Computed values

formula & space group & theory & result \\
\hline
Zn2NF & Pna21 & r2SCAN & V_zz(N) -0.87 ×10²¹ V/m²; N quadrupolar asymmetry parameter η_Q 0.56; magnitude of the N quadrupole coupling constant 0.430 MHz; highest nuclear quadrupole resonance frequency of nitrogen 0.383 MHz; V_zz(F) 6.46 ×10²¹ V/m²; F quadrupolar asymmetry parameter η_Q 0.52 \\
Y3Mg3IrPdCu & P-6 & r2SCAN & V_zz(Y) 4.49 ×10²¹ V/m²; Y quadrupolar asymmetry parameter η_Q 0.60; V_zz(Mg) -0.55 ×10²¹ V/m²; Mg quadrupolar asymmetry parameter η_Q 0.43; magnitude of the Mg quadrupole coupling constant 2.65 MHz; highest nuclear quadrupole resonance frequency of magnesium 0.767 MHz \\
Rb2VCl5 & Fmm2 & r²SCAN+U+rVV10 & V_zz(Rb) 1.74 ×10²¹ V/m²; Rb quadrupolar asymmetry parameter η_Q 0.00; magnitude of the Rb quadrupole coupling constant 5.62 MHz; highest nuclear quadrupole resonance frequency of rubidium 2.81 MHz; V_zz(V) -11.2 ×10²¹ V/m²; V quadrupolar asymmetry parameter η_Q 0.65 \\
Zr2CrAl3 & P63/mmc & r2SCAN & V_zz(Zr) 0.36 ×10²¹ V/m²; Zr quadrupolar asymmetry parameter η_Q 0.00; magnitude of the Zr quadrupole coupling constant 1.53 MHz; highest nuclear quadrupole resonance frequency of zirconium 0.458 MHz; V_zz(Cr) 2.53 ×10²¹ V/m²; Cr quadrupolar asymmetry parameter η_Q 0.00 \\
RaMnBi2 & I4/mmm & r²SCAN+rVV10 & V_zz(Ra) -4.29 ×10²¹ V/m²; Ra quadrupolar asymmetry parameter η_Q 0.00; V_zz(Mn) 1.08 ×10²¹ V/m²; Mn quadrupolar asymmetry parameter η_Q 0.00; magnitude of the Mn quadrupole coupling constant 8.60 MHz; highest nuclear quadrupole resonance frequency of manganese 2.58 MHz \\
CuIn2PS2 & I-4m2 & r2SCAN & V_zz(Cu) 0.53 ×10²¹ V/m²; Cu quadrupolar asymmetry parameter η_Q 0.00; magnitude of the Cu quadrupole coupling constant 2.81 MHz; highest nuclear quadrupole resonance frequency of copper 1.41 MHz; V_zz(In) -3.97 ×10²¹ V/m²; In quadrupolar asymmetry parameter η_Q 1 \\
Ba2Ta15O32 & R-3 & r2SCAN & V_zz(Ba) -2.52 ×10²¹ V/m²; Ba quadrupolar asymmetry parameter η_Q 0.00; magnitude of the Ba quadrupole coupling constant 14.4 MHz; highest nuclear quadrupole resonance frequency of barium 7.19 MHz \\
U3Pd20Si6 & Fm-3m & r2SCAN & V_zz(Si) 1.34 ×10²¹ V/m²; Si quadrupolar asymmetry parameter η_Q 0.07 \\
RhGeSbO6 & P-31c & r2SCAN & V_zz(Sb) 6.29 ×10²¹ V/m²; Sb quadrupolar asymmetry parameter η_Q 0.00; magnitude of the Sb quadrupole coupling constant 82.6 MHz; highest nuclear quadrupole resonance frequency of antimony 24.8 MHz; V_zz(O) -13.8 ×10²¹ V/m²; O quadrupolar asymmetry parameter η_Q 0.29 \\
Sc4CuGa3 & R-3m & r2SCAN & V_zz(Cu) 0.23 ×10²¹ V/m²; Cu quadrupolar asymmetry parameter η_Q 0.00; magnitude of the Cu quadrupole coupling constant 1.24 MHz; highest nuclear quadrupole resonance frequency of copper 0.619 MHz \\
SrZnNiF6 & P-31c & r²SCAN+U & V_zz(Sr) -2.97 ×10²¹ V/m²; Sr quadrupolar asymmetry parameter η_Q 0.00; magnitude of the Sr quadrupole coupling constant 21.9 MHz; highest nuclear quadrupole resonance frequency of strontium 3.65 MHz; V_zz(Zn) 0.89 ×10²¹ V/m²; Zn quadrupolar asymmetry parameter η_Q 0.00 \\
CaCo3Ga2 & P6/mmm & r2SCAN & V_zz(Co) -2.68 ×10²¹ V/m²; Co quadrupolar asymmetry parameter η_Q 0.92; magnitude of the Co quadrupole coupling constant 27.2 MHz; highest nuclear quadrupole resonance frequency of cobalt 5.29 MHz; V_zz(Ga) -11.6 ×10²¹ V/m²; Ga quadrupolar asymmetry parameter η_Q 0.00 \\
Cu2ZrF8 & I222 & r²SCAN+U & V_zz(Cu) -20.2 ×10²¹ V/m²; Cu quadrupolar asymmetry parameter η_Q 0.06; magnitude of the Cu quadrupole coupling constant 107 MHz; highest nuclear quadrupole resonance frequency of copper 53.8 MHz; V_zz(Zr) -7.25 ×10²¹ V/m²; Zr quadrupolar asymmetry parameter η_Q 0.65 \\
RbLi2YBr6 & R3 & r²SCAN+rVV10 & V_zz(Rb) 3.12 ×10²¹ V/m²; Rb quadrupolar asymmetry parameter η_Q 0.00; magnitude of the Rb quadrupole coupling constant 10.1 MHz; highest nuclear quadrupole resonance frequency of rubidium 5.03 MHz; V_zz(Y) 0.34 ×10²¹ V/m²; Y quadrupolar asymmetry parameter η_Q 0.00 \\
CaTi2WO8 & C2/m & r2SCAN & V_zz(Ca) -2.92 ×10²¹ V/m²; Ca quadrupolar asymmetry parameter η_Q 0.78; magnitude of the Ca quadrupole coupling constant 2.88 MHz; highest nuclear quadrupole resonance frequency of calcium 0.577 MHz; V_zz(Ti) 6.52 ×10²¹ V/m²; Ti quadrupolar asymmetry parameter η_Q 0.24 \\
BiCd(BF4)F6 & P21/c & r2SCAN & V_zz(Bi) 15.0 ×10²¹ V/m²; Bi quadrupolar asymmetry parameter η_Q 0.23; magnitude of the Bi quadrupole coupling constant 153 MHz; highest nuclear quadrupole resonance frequency of bismuth 25.4 MHz; V_zz(Cd) 3.04 ×10²¹ V/m²; Cd quadrupolar asymmetry parameter η_Q 0.51 \\
Sc2ZrN2 & Immm & r2SCAN & V_zz(Sc) -2.11 ×10²¹ V/m²; Sc quadrupolar asymmetry parameter η_Q 0.15; magnitude of the Sc quadrupole coupling constant 11.2 MHz; highest nuclear quadrupole resonance frequency of scandium 2.40 MHz; V_zz(Zr) 15.7 ×10²¹ V/m²; Zr quadrupolar asymmetry parameter η_Q 0.00 \\
Y2MgRu2 & P4/mbm & r2SCAN & V_zz(Y) 6.35 ×10²¹ V/m²; Y quadrupolar asymmetry parameter η_Q 0.99; V_zz(Mg) 2.69 ×10²¹ V/m²; Mg quadrupolar asymmetry parameter η_Q 0.00; magnitude of the Mg quadrupole coupling constant 12.9 MHz; highest nuclear quadrupole resonance frequency of magnesium 3.88 MHz \\
PrB2C2 & P4/mbm & r2SCAN & V_zz(B) 1.65 ×10²¹ V/m²; B quadrupolar asymmetry parameter η_Q 0.24; magnitude of the B quadrupole coupling constant 1.62 MHz; highest nuclear quadrupole resonance frequency of boron 0.818 MHz; V_zz(C) 2.16 ×10²¹ V/m²; C quadrupolar asymmetry parameter η_Q 0.15 \\
La(H2PO2)3·H2O & P-1 & r²SCAN+rVV10 & V_zz(La) 8.85 ×10²¹ V/m²; La quadrupolar asymmetry parameter η_Q 0.21; magnitude of the La quadrupole coupling constant 44.1 MHz; highest nuclear quadrupole resonance frequency of lanthanum 9.40 MHz \\
SrCaZnSi3 & Fmmm & r2SCAN & V_zz(Sr) 0.42 ×10²¹ V/m²; Sr quadrupolar asymmetry parameter η_Q 0.37; magnitude of the Sr quadrupole coupling constant 3.06 MHz; highest nuclear quadrupole resonance frequency of strontium 0.505 MHz; V_zz(Ca) 0.47 ×10²¹ V/m²; Ca quadrupolar asymmetry parameter η_Q 0.28 \\
ZnCr4Se8 & F-43m & r2SCAN & V_zz(Zn) 0.00 ×10²¹ V/m²; V_zz(Cr) 0.67 ×10²¹ V/m²; Cr quadrupolar asymmetry parameter η_Q 0.00; magnitude of the Cr quadrupole coupling constant 2.43 MHz; highest nuclear quadrupole resonance frequency of chromium 1.22 MHz \\
SrRh5P3 & Cmcm & r2SCAN & V_zz(Sr) 1.85 ×10²¹ V/m²; Sr quadrupolar asymmetry parameter η_Q 0.29; magnitude of the Sr quadrupole coupling constant 13.7 MHz; highest nuclear quadrupole resonance frequency of strontium 2.26 MHz \\
Ca3ScHf2P6 & C2/m & r2SCAN & V_zz(Sc) -0.52 ×10²¹ V/m²; Sc quadrupolar asymmetry parameter η_Q 0.02; magnitude of the Sc quadrupole coupling constant 2.74 MHz; highest nuclear quadrupole resonance frequency of scandium 0.588 MHz; V_zz(Hf) -2.78 ×10²¹ V/m²; Hf quadrupolar asymmetry parameter η_Q 0.02 \\
C10H8CdClN3O2 & P-1 & r²SCAN+rVV10 & V_zz(Cd) 5.61 ×10²¹ V/m²; Cd quadrupolar asymmetry parameter η_Q 0.65; V_zz(Cl) -7.15 ×10²¹ V/m²; Cl quadrupolar asymmetry parameter η_Q 0.38; magnitude of the Cl quadrupole coupling constant 14.1 MHz; highest nuclear quadrupole resonance frequency of chlorine 7.23 MHz \\
Ca5Pd2In & I4/mcm & r2SCAN & V_zz(Pd) -6.92 ×10²¹ V/m²; Pd quadrupolar asymmetry parameter η_Q 0.01; magnitude of the Pd quadrupole coupling constant 110 MHz; highest nuclear quadrupole resonance frequency of palladium 33.1 MHz; V_zz(In) 1.06 ×10²¹ V/m²; In quadrupolar asymmetry parameter η_Q 0.00 \\
SrMg5Ge3 & Cmcm & r2SCAN & V_zz(Sr) 4.38 ×10²¹ V/m²; Sr quadrupolar asymmetry parameter η_Q 0.32; magnitude of the Sr quadrupole coupling constant 32.3 MHz; highest nuclear quadrupole resonance frequency of strontium 5.34 MHz \\
La2Rh4Bi3Sb & P-4m2 & r2SCAN & V_zz(La) -0.52 ×10²¹ V/m²; La quadrupolar asymmetry parameter η_Q 0.56; magnitude of the La quadrupole coupling constant 2.59 MHz; highest nuclear quadrupole resonance frequency of lanthanum 0.537 MHz; V_zz(Sb) -12.1 ×10²¹ V/m²; Sb quadrupolar asymmetry parameter η_Q 0.00 \\
K2CdBe2S4 & C2/m & r2SCAN & V_zz(Be) -0.25 ×10²¹ V/m²; Be quadrupolar asymmetry parameter η_Q 0.09; magnitude of the Be quadrupole coupling constant 0.325 MHz; highest nuclear quadrupole resonance frequency of beryllium 0.162 MHz \\
Fe2NiRh & I4/mmm & r2SCAN & V_zz(Fe) -0.51 ×10²¹ V/m²; Fe quadrupolar asymmetry parameter η_Q 0.00; V_zz(Ni) -1.50 ×10²¹ V/m²; Ni quadrupolar asymmetry parameter η_Q 0.00; magnitude of the Ni quadrupole coupling constant 5.89 MHz; highest nuclear quadrupole resonance frequency of nickel 2.94 MHz \\
ZrNbMo2 & P4/mmm & r2SCAN & V_zz(Zr) -1.72 ×10²¹ V/m²; Zr quadrupolar asymmetry parameter η_Q 0.00; magnitude of the Zr quadrupole coupling constant 7.33 MHz; highest nuclear quadrupole resonance frequency of zirconium 2.20 MHz; V_zz(Nb) 0.81 ×10²¹ V/m²; Nb quadrupolar asymmetry parameter η_Q 0.00 \\
WO(SO4)2 & P2_1/c & r²SCAN+rVV10 & V_zz(W) -9.96 ×10²¹ V/m²; W quadrupolar asymmetry parameter η_Q 0.65 \\